First-principles data

Within r²SCAN+rVV10, Br-for-NH<sub>2</sub> exchanged GaN(10-10) at 4.1 per nm², with one NH<sub>2</sub> on each top Ga and one H on each top N before the exchange (surface unit cell of 0.99 nm²) is found to have a mean QTAIM (Bader) atomic charge in the starting surface, surface Ga subsequently bonded to 1 added Br of 1.69 e, a mean Bader charge of surface Ga bonded to 1 added Br, after modification of 1.62 e, a pre-modification average Ga–N back-bond distance (bonds that remain unbroken) at surface Ga sites that bind 1 added Br of 1.954 Å and a mean d(Ga–N) of intact back bonds, post-modification, surface Ga with 1 added Br of 1.928 Å.

a rearranged form of amorphous Si3N4 with F and NH, after adsorbing 6.9 HF per nm² (1.16 nm² cell) was studied in r²SCAN+rVV10 (remark: a rebuilt layer, which a real surface needn't reach; one patch of a glass that a learned potential made), where its mean QTAIM (Bader) atomic charge in the starting surface, surface Si subsequently bonded to 1 added F equals 3.23 e, its mean Bader charge of surface Si bonded to 1 added F, after modification equals 3.28 e, its pre-modification average Si–N back-bond distance (bonds that remain unbroken) at surface Si sites that bind 1 added F equals 1.716 Å and its mean d(Si–N) of intact back bonds, post-modification, surface Si with 1 added F equals 1.712 Å.

HCl/GaAs(110) (2.2 molecules nm⁻² adsorbed on the clean surface) (surface unit cell of 1.35 nm²) was studied in r²SCAN+rVV10, where its mean QTAIM (Bader) atomic charge in the starting surface, surface Ga subsequently bonded to 1 added Cl equals 0.68 e, its mean Bader charge of surface Ga bonded to 1 added Cl, after modification equals 1.01 e, its pre-modification average Ga–As back-bond distance (bonds that remain unbroken) at surface Ga sites that bind 1 added Cl equals 2.416 Å and its mean d(Ga–As) of intact back bonds, post-modification, surface Ga with 1 added Cl equals 2.455 Å.

Within r²SCAN+rVV10, initially adsorbate-free anatase TiO<sub>2</sub>(001) with 10.9 × 10¹⁴ O atoms/cm² replaced, 2 F for each O (surface unit cell of 1.28 nm²) (remark: a rebuilt layer, which a real surface needn't reach; the starting surface has a lower form) is found to have a mean QTAIM (Bader) atomic charge in the starting surface, surface Ti subsequently bonded to 3 added F of 2.30 e, a mean Bader charge of surface Ti bonded to 3 added F, after modification of 2.45 e, a pre-modification average Ti–O back-bond distance (bonds that remain unbroken) at surface Ti sites that bind 3 added F of 1.936 Å and a mean d(Ti–O) of intact back bonds, post-modification, surface Ti with 3 added F of 1.974 Å.

Within r²SCAN+rVV10, initially bare bixbyite Y2O3(111), after adsorbing 9.3 HCl per nm² (1.94 nm² cell) (remark: a rebuilt layer, which a real surface needn't reach) is found to have a mean Bader charge before the modification, lifted surface Y bonded to 3 Cl of the added atoms of 2.18 e, an average Bader charge after modification on lifted surface Y bonded to 3 added Cl of 2.24 e, a ⟨d(Y–O)⟩ before modification (unbroken back bonds, lifted surface Y bound to 3 added Cl) of 2.197 Å and a final mean length of the Y–O back bonds that survive modification, for surface Y lifted and bonded to 3 added Cl of 2.368 Å.